Calculated properties

Task: estimate the r2SCAN meta-GGA result for an In atom (bonded to 5 O at 2.03 to 2.22 Å) in a-InGaZnO4 obtained at a quenching rate of 3 K ps⁻¹ (defect-free, quenched sample 2) (remark: such values missed their lab check, which had only other elements; a learned potential made the glass).
Answer: QCC C_Q for In-115 -121 MHz and EFG asymmetry parameter η 0.10

Task: estimate the LAK on r²SCAN geometries result for an In atom (bonded to 6 O; 2.77 Å from the defect) at interstitial H (charge +1; as a hydroxyl; nearest metals Zn at 2.3 Å, Zn at 2.6 Å, Zn at 2.7 Å, In at 2.8 Å and In at 2.8 Å) in amorphous mixed oxide of indium, gallium and zinc in the atomic proportions 4:2:3 (remark: such values missed their lab check, which had only other elements; a learned potential made the glass).
Answer: QCC C_Q for In-115 -159 MHz

Task: estimate the LAK on r²SCAN geometries result for an In atom (bonded to 5 O at 2.05 to 2.24 Å) in amorphous In-Ga-Zn oxide (In:Ga:Zn = 1:2:1) (defect-free, quenched sample 2) (remark: such values missed their lab check, which had only other elements; a learned potential made the glass).
Answer: QCC C_Q for In-115 253 MHz

Task: estimate the HSE06 on r²SCAN geometries result for an In atom (bonded to 6 O; 2.47 Å from the defect) at interstitial H (charge -1; as a hydroxyl; nearest metals Zn at 2.3 Å, In at 2.5 Å, In at 2.6 Å, In at 2.8 Å and In at 2.8 Å) in a-InZnO (In:Zn = 1:1) (remark: such values missed their lab check, which had only other elements; a learned potential made the glass; metals trap two of the electrons, and in HSE06 such forms are almost never as stable as charge +1; includes a lasting rearrangement of the glass; the sign means little, as η is near 1).
Answer: QCC C_Q for In-115 166 MHz

Task: estimate the HSE06 on r²SCAN geometries result for an In atom (bonded to 5 O; 3.61 Å from the defect) at an O vacancy (charge 0; the missing O was bonded to 3 In; nearest metals In at 1.5 Å, In at 2.0 Å, In at 2.3 Å, In at 3.4 Å and In at 3.6 Å) in amorphous form of In2O3 (remark: such values missed their lab check, which had only other elements; a learned potential made the glass; it may ionize in a larger cell).
Answer: QCC C_Q for In-115 -238 MHz

Q: What does HSE06 on r²SCAN geometries give for an In atom (bonded to 6 O; 3.22 Å from the defect) at interstitial H (charge -1; as a hydroxyl; nearest metals In at 2.6 Å, Ga at 2.6 Å, Ga at 2.8 Å, In at 2.8 Å and In at 3.1 Å) in amorphous mixed oxide of indium, gallium and zinc in the atomic proportions 10:1:1 (remark: such values missed their lab check, which had only other elements; a learned potential made the glass; it may ionize in a larger cell; metals trap two of the electrons, and in HSE06 such forms are almost never as stable as charge +1; includes a lasting rearrangement of the glass)?
A: The QCC C_Q for In-115 is -250 MHz.

Task: estimate the r2SCAN meta-GGA result for an In atom (bonded to 6 O; 2.64 Å from the defect) at interstitial H (charge +1; as a hydroxyl; nearest metals In at 2.3 Å, In at 2.6 Å, In at 2.7 Å, In at 2.7 Å and Ga at 3.0 Å) in amorphous mixed oxide of indium, gallium and zinc in the atomic proportions 2:2:1 (remark: such values missed their lab check, which had only other elements; a learned potential made the glass; includes a lasting rearrangement of the glass).
Answer: QCC C_Q for In-115 -163 MHz and EFG asymmetry parameter η 0.86

Task: estimate the r2SCAN meta-GGA result for an In atom (bonded to 6 O; 4.00 Å from the defect) at interstitial H (charge +1; as a hydroxyl; nearest metals In at 2.7 Å, Ga at 2.7 Å, In at 2.7 Å, Ga at 2.8 Å and In at 2.9 Å) in amorphous In-Ga oxide (In:Ga = 1:1) (remark: such values missed their lab check, which had only other elements; a learned potential made the glass; includes a lasting rearrangement of the glass; the sign means little, as η is near 1).
Answer: QCC C_Q for In-115 156 MHz and EFG asymmetry parameter η 0.91

Q: What does LAK on r²SCAN geometries give for an In atom (bonded to 6 O; 3.01 Å from the defect) at an O vacancy holding one H (charge -1; as H on metal; the missing O was bonded to 3 In; nearest metals In at 1.5 Å, In at 2.1 Å, In at 2.4 Å, Zn at 2.4 Å and In at 3.6 Å) in amorphous In-Zn oxide (In:Zn = 2:1) (remark: such values missed their lab check, which had only other elements; a learned potential made the glass; it may ionize in a larger cell; metals trap two of the electrons, and in HSE06 such forms are almost never as stable as charge +1; includes a lasting rearrangement of the glass)?
A: The QCC C_Q for In-115 is 129 MHz.

Task: estimate the r2SCAN meta-GGA result for an In atom (bonded to 6 O; 2.58 Å from the defect) at interstitial H (charge -1; as a hydroxyl; nearest metals In at 2.6 Å, In at 2.6 Å, In at 3.2 Å, Ga at 3.3 Å and Zn at 3.7 Å) in amorphous mixed oxide of indium, gallium and zinc in the atomic proportions 3:1:1 (remark: such values missed their lab check, which had only other elements; a learned potential made the glass; metals trap two of the electrons, and in HSE06 such forms are almost never as stable as charge +1).
Answer: QCC C_Q for In-115 304 MHz and EFG asymmetry parameter η 0.58

Task: estimate the r2SCAN meta-GGA result for an In atom (neighbours O at 2.06, 2.07, 2.13, 2.28 and 2.62 Å; nearest metal Zn at 3.10 Å; 2.89 Å from the defect) at interstitial H (charge +1; as a hydroxyl; nearest metals Zn at 2.4 Å, Zn at 2.5 Å, Zn at 2.7 Å, Ga at 2.9 Å and In at 2.9 Å) in amorphous mixed oxide of indium, gallium and zinc in the atomic proportions 1:3:6 (remark: such values missed their lab check, which had only other elements; a learned potential made the glass; the sign means little, as η is near 1).
Answer: QCC C_Q for In-115 -358 MHz and EFG asymmetry parameter η 0.91

Task: estimate the LAK on r²SCAN geometries result for an In atom (bonded to 6 O at 2.14 to 2.45 Å) in amorphous In-Ga-Zn oxide (In:Ga:Zn = 3:1:2) (defect-free, quenched sample 2) (remark: such values missed their lab check, which had only other elements; a learned potential made the glass).
Answer: QCC C_Q for In-115 218 MHz